Simulation summary

Co6HfGe4 (space group P-6m2, #187) by r2SCAN => formation energy -0.17 eV per atom
CaLa2As2 (space group P4/mbm, #127) by r2SCAN-L (remark: doubtful: it includes the strain energy of another functional's geometry) => formation energy -1.38 eV per atom
Cs3Bi2Cl9 (cesium nonachlorodibismuthate) (space group P321, #150) by PET-OMAD-S+D3(BJ) (machine-learned potential) (remark: doubtful) => formation energy -1.63 eV per atom
Fr3Cu2AgSb2 (space group C2/m) by PBEsol => formation energy -0.16 eV per atom